At the CCSD(T)//ωB97X-D3(BJ) level, the gas-phase dissociation MgH(NEtMe) → MgH + NEtMe (remark: not checked against measurements) shows a bond dissociation energy at 0 K of 3.09 eV. At the r2SCAN-D4//ωB97X-D3(BJ) level, the gas-phase reaction e + CHF2CF2CH2F → CHF2CF2CHF + H⁺ + 2e (parent molecule: 1,1,2,2,3-pentafluoropropane) shows a thermochemical threshold energy at 0 K of 17.65 eV. According to HSE06-D3(BJ)//r2SCAN+rVV10, the reaction Ru(dmbd)(CO)2* + H2 → RuH(CO)2(dmbd·H)* on β-Si3N4(0001) with 6.0 OH and 6.0 NH per nm², carrying the product of Ru(dmbd)(CO)3 → Ru(dmbd)(CO)2* + CO (1.50 nm² cell) (remark: not checked against measurements; the slab has a lower form) has a reaction energy (from the separated reactants to the adsorbed products, with the surface annealed) of -0.67 eV. At the ωB97M-V/SMD//B3LYP-D4 level, the intermediate in the aqueous oxidation of the Si-Si bond of SiH(OSiH3)2-SiH3 (a cluster model of silicon's native oxide) by peracetic acid (3 further explicit waters, etchant at 1 mol/L, multistep oxidation; at this point: adduct) shows a Si-Si Wiberg bond order (bond to the leaving group) of 0.88, an intrinsic atomic orbital charge on the central Si of 1.21 e and an intrinsic atomic orbital charge on the leaving Si of 0.30 e. At the CCSD(T)//ωB97X-D3(BJ) level, the gas-phase dissociative electron attachment e⁻ + AlH(OH)2 → AlH(OH) + OH⁻ (remark: not checked against measurements) shows a thermochemical threshold energy at 0 K of 3.80 eV. At the HSE06 level, S on Ge's site in free-standing monolayer GeS (puckered) (remark: the same atoms are lower as another defect; one charge is never the lowest in HSE06 (negative U); such values missed their lab check) shows a transition level above valence band (0/-1) of 1.81 eV, a transition level below conduction band (0/-1) of 0.65 eV and a transition level relative to the vacuum level (0/-1) of -3.78 eV. At the RPBE//rev-vdW-DF2 level, Ru(CH3)Cl3 on the Al-terminated (100) surface of RuAl (remark: the same calculation in rev-vdW-DF2 missed its lab check) shows a formation energy (against Ru(s), CH4(g), HCl(g) and H2(g)) of -2.17 eV. At the rev-vdW-DF2//r2SCAN+rVV10 level, the reaction aniline → C6H6N* + H* (by C-H scission) on Ru(0001) with 1 ML of H in fcc hollow sites (1.01 nm² cell) (remark: not checked against measurements) shows a reaction energy (from the separated reactants to the adsorbed products, with the surface annealed) of 1.28 eV.